Computed values

Formula, Case, Functional, Result
gaseous LuH⁺, "doublet, cation of: lutetium monohydride", ωB97X-D3(BJ), Lu-H distance 1.836 Å
gaseous LuH3⁻, "doublet, anion of: lutetium trihydride", ωB97X-D3(BJ), Lu-H distance (center to ligand) 1.994 Å; H-Lu-H angle 107 degrees
gaseous LuH2⁺, "singlet, cation of: lutetium dihydride", ωB97X-D3(BJ), Lu-H distance (center to ligand) 1.849 Å; H-Lu-H angle 108 degrees